PtO2 [Pa-3], -2.4% biaxial strain in the (111) plane by MACE-MPA-0 (machine-learned potential) => strain energy 15.61 meV/atom, half-trace of the in-plane stress tensor (compression negative) -10.52 GPa